Calculations on randomly placed Ga atoms on Ru sites in Ru (P63/mmc) (3.1 per 100 lattice sites) with r2SCAN on PBEsol geometries yield a N(EF) of 0.78 states/(eV atom).
Calculations on a freestanding [001]-oriented nanowire, 0.95 nm in diameter, of PtSi (platinum silicide) (Pnma, #62) (28 atoms per repeat, as Pt14Si14) with r2SCAN (remark: partly reconstructed from the ideal cut) yield a Fermi-level density of states D(EF) after broadening (EF lying in the energy gap) of 0.305 states/(eV atom).
With LDA on PBEsol geometries, we obtain for a random distribution of interstitial carbon in CoSi (cobalt monosilicide) (P2_13, #198) (3.1 per 100 lattice sites, begun with parallel moments) (remark: the interstitials may not be on their most stable site) a N(EF) of 0.28 states/(eV atom).
With PBEsol, we obtain for Nb randomly substituted for Mo in Mo (molybdenum) (Im-3m, #229) (6.0 per 100 lattice sites) a N(EF) of 0.52 states/(eV atom).